DFT results

According to harmonic transition-state theory on RPBE//rev-vdW-DF2, CH3CNCH3_ads → CH3NCCH2_ads + H_ads on aluminum-terminated RuAl(100) has a base-10 logarithm of the forward reaction rate constant in s⁻¹ at 200 °C of -2.4, a base-10 logarithm of the forward reaction rate constant in s⁻¹ at 300 °C of 0.1, a base-10 logarithm of the forward reaction rate constant in s⁻¹ at 400 °C of 1.9 and a log10(k_rev/s⁻¹) at 300 °C, per site at unit coverages of 3.3.
According to harmonic transition-state theory on optB88-vdW//rev-vdW-DF2, the elementary step NHNH* → NHN* + H* at the Hf/N-terminated (100) surface of HfN (remark: the same calculation in rev-vdW-DF2 missed its lab check on barriers; the program warned about an electronic state) has a base-10 logarithm of the forward reaction rate constant in s⁻¹ at 200 °C of 0.7, a base-10 logarithm of the forward reaction rate constant in s⁻¹ at 300 °C of 2.8, a base-10 logarithm of the forward reaction rate constant in s⁻¹ at 400 °C of 4.4, a log10(k_rev/s⁻¹) at 300 °C, per site at unit coverages of 3.6 and a base-10 logarithm of the reactive sticking coefficient at 300 °C of 0.0.
According to harmonic transition-state theory on r²SCAN+rVV10//rev-vdW-DF2, the RhCl(CO)2 + AlI2 → Rh(CO)2 + AlClI2 reaction with all species adsorbed on Al/Rh-terminated RhAl(110) (remark: the same calculation in rev-vdW-DF2 missed its lab check on barriers; a pose with a barely broken bond is lower; close to its periodic image, so may depend on the cell's size) has a log10 k_fwd (s⁻¹ per site, unit coverages) at 200 °C of 8.8, a log10 k_fwd (s⁻¹ per site, unit coverages) at 300 °C of 9.6, a log10 k_fwd (s⁻¹ per site, unit coverages) at 400 °C of 10.2 and a log10(k_rev/s⁻¹) at 300 °C, per site at unit coverages of 2.7.
According to harmonic transition-state theory on optB88-vdW//rev-vdW-DF2, the reaction CH3CHC* → CH2CHC* + H* on Rh(111) (remark: the same calculation in rev-vdW-DF2 missed its lab check on barriers) has a base-10 logarithm of the forward reaction rate constant in s⁻¹ at 200 °C of 5.3, a base-10 logarithm of the forward reaction rate constant in s⁻¹ at 300 °C of 6.6, a base-10 logarithm of the forward reaction rate constant in s⁻¹ at 400 °C of 7.5 and a log10(k_rev/s⁻¹) at 300 °C, per site at unit coverages of 7.4.